Computed values

compound  symmetry  system  theory  remark  result
Ba2ScSbO6  Fm-3m  -  MACE-MPA-0 (machine-learned potential)  -  enthalpy of formation -2.82 eV per atom
Y3TlZnP4  P-43m  -  PET-OMAD-S (machine-learned potential)  -  cell volume per atom 29.0 Å³ per atom
high-temperature clinoenstatite (MgSiO3)  C2/c  +1% biaxial strain in the (010) plane  DFT-r2SCAN  -  electron band mass 0.41 m_e
Zr3N  R-3c, No. 167  -  MACE-MPA-0 (machine-learned potential)  without LO-TO splitting  maximum zone-center phonon frequency (no LO-TO splitting) 471 1/cm
B1 cadmium(II) telluride  -  keeping the HgTe lattice  DFT-PBE  -  average nearest-neighbor distance 3.072 Å; mean bond length between the Cd site and its 6 nearest neighbours 3.072 Å
SbFeO3  P4mm, No. 99  -  DFT-PBE  not the ground state; doubtful  reciprocal of the direction-averaged inverse hole effective mass 4.450 m_e
B5Sb3As2  Imm2, No. 44  -  PET-OMat-S (machine-learned potential)  -  cell volume per atom 16.6 Å³ per atom
GaAl5P5N  Cm, No. 8  -  PET-OMat-S (machine-learned potential)  -  cell volume per atom 18.9 Å³ per atom
Pb4S3Se  Cmmm, No. 65  -  RPBE  doubtful: it includes the strain energy of another functional's geometry  energy relative to the ordered I4/mmm structure -1.784 meV atom⁻¹
ScInGaN3  P3m1, No. 156  -1.6% isotropic strain within the (10-10) plane  DFT-PBEsol  doubtful  electron band mass 0.38 m_e
Sr2ScNiO5  Ima2  -  PBE+U  -  lattice parameter a 15.18 Å; b lattice parameter 5.953 Å; unit cell dimension c 5.753 Å
Y2Ni2SiTe  R3m, No. 160  -2% isotropic strain within the (0001) plane  DFT (LDA)  -  E(ε) − E(0) 7.965 meV atom⁻¹; average in-plane stress (tensile positive) -3.303 GPa
PbHgS2  R-3m, No. 166  -  rSCAN  -  enthalpy of formation -0.35 eV per atom
K2FeGaAs2  Cmce, No. 64  -  DFT-PBE  -  net magnetic moment μ 0.00 μB/atom
Si5GeN8  Cc, No. 9  uniaxially strained by -2.4% along [100]  revPBE+D3(BJ)  -  electron band mass 0.59 m_e
P-copper tungsten sulfide  -  +3% isotropic strain within the (001) plane  PET-OMAD-S+D3(BJ) (machine-learned potential)  -  E(ε) − E(0) 14.38 meV atom⁻¹; average in-plane stress (tensile positive) 3.724 GPa